Calculated properties

At the r2SCAN meta-GGA level, orthorhombic ordered PbS0.5Se0.5 [Pmn21, orthorhombic] shows a formation energy of -0.7 eV per atom. At the DFT (PBEsol) level, L12 TiRh3 (+1.2% biaxial strain in the (110) plane) (remark: doubtful: the k-mesh, or the interpolation on it, may be too coarse) shows a mean density of states in a window of roughly ±0.2 eV centred on EF of 0.950 states/eV per atom. According to r2SCAN meta-GGA, monoclinic La7YO12 [Pm, monoclinic] (+1.6% biaxial strain in the (001) plane, other dimensions held) has a calculated minimum vertical band gap of 3.231 eV. According to HSE06 hybrid DFT, monoclinic ordered BaCaZnAs0.5P0.5Bi [Cm, monoclinic] has a calculated bandgap energy of 0.8 eV. According to HSE06 hybrid DFT, cubic MnIr2Ge [Fm-3m, cubic] (on the lattice of ZnIr2Ge) has a mean density of states in a window of roughly ±0.2 eV centred on EF of 0.231 states/eV per atom, a spin polarization around the Fermi energy of 96.01 % and a maximum local spin moment of 4.060 μ_B. According to DFT (PBEsol), tetragonal Mg2Co2Sn [P4/mbm, tetragonal] has a mean atomic volume of 16 Å^3/atom. According to DFT (PBEsol), orthorhombic LaPdZn [Pnma, orthorhombic] (-2% uniaxial strain along [001]) has a mean atomic volume of 21 Å^3/atom. According to r2SCAN meta-GGA, orthorhombic Sc5AsBi4 [Immm, orthorhombic] has a mean atomic volume of 26 Å^3/atom. According to MS0, RbLiHgTe2 [I-4m2] has a formation energy of -0.9 eV per atom. At the r2SCAN meta-GGA level, cubic TiRhCu4 [F-43m, cubic] shows a mean atomic volume of 13 Å^3/atom. According to HSE06 hybrid DFT, monoclinic NdS2 [P21/c, monoclinic] has a maximum local spin moment of 2.843 μ_B. At the r2SCAN-L level, tetragonal Ti5Nb4Ir [P4/mmm, tetragonal] shows a formation energy of -0.1 eV per atom.